At the r2SCAN level, Cu2I4BrCl [Pm] shows a ρ of 4.911 g/cm³, a nearest-neighbor distance averaged over all atoms of 2.468 Å, a lattice parameter a of 4.073 Å, a lattice constant b of 12.14 Å, a c-axis length of 5.265 Å and a lattice angle β of the conventional cell of 103.0 deg.

At the PBEsol level, orthorhombic Zr3ZnP [Cmcm] shows a ΔE_f of -0.71 eV per atom.

According to PBEsol, Ru2Co2CuAl5 [P4/mmm] has a cell volume per atom of 12.4 Å³ per atom.

At the r2SCAN level, monoclinic thallium antimony telluride [C2/m] shows a modulus of rigidity (Hill average) of 20.03 GPa, a Young's modulus (Voigt–Reuss–Hill average) of 49.90 GPa, a VRH Poisson's ratio of 0.245, an isotropic aggregate V_P of 2.901 km/s, a transverse wave speed c_T in a polycrystalline solid of 1.685 km/s and a Θ_D (elastic) of 171.5 K.

At the HSE06 level, a (010) slab of monoclinic SnTaNbO6 [Cm] (7.7 Å slab) shows a surface energy of 0.46 J m⁻².

At the SevenNet-l3i5 (machine-learned potential) level, the point defect Ru_Ir in tetragonal Sc2IrAg [P4/mmm] (1 of 8 replaced) shows a substitution energy E_sub of 0.74 eV.

According to optB86b-vdW, W substituting for Zr (site 2 of 2) in Zr4NbC5 [I4/mmm] (25% W) has a DOS near E_F (about ±0.4 eV) of 0.331 states/eV per atom.

According to r2SCAN, a (100) slab of orthorhombic LaPtGa2Al [Imm2] (12.8 Å slab) has a nearest-neighbor distance averaged over all atoms of 2.640 Å, a film thickness t from the outermost nuclear positions of 10.97 Å and a min. internuclear distance of 2.429 Å.

At the PBEsol level, tetragonal Nb5Cr4Fe [P4/mmm] shows an elastic stiffness c13 of 139.4 GPa, an elastic stiffness c33 of 386.2 GPa, an elastic stiffness c44 of 43.35 GPa, a max. atomic spin moment m_s of 0.695 μB, a VRH Poisson's ratio of 0.361 and an isotropic aggregate V_P of 6.071 km/s.

According to HSEsol, the point defect P_Si (site 2 of 6) in trigonal GeSi3C3Sn [P3m1] (x_P = 5.56%) has a DOS near E_F (about ±0.4 eV) of 0.086 states/eV per atom.

At the HSE06 level, a (010) slab of orthorhombic Pb2SeTe [Pmn21] (12.6 Å slab) (remark: doubtful: the cell's symmetry or starting geometry may have kept it from a lower structure) shows a CBM depth below vacuum of 3.64 eV.

According to rVV10, a two-dimensional structure of orthorhombic tungsten ditelluride [Pmn21] (1 layer thick) has a ΔE_f of 0.10 eV per atom.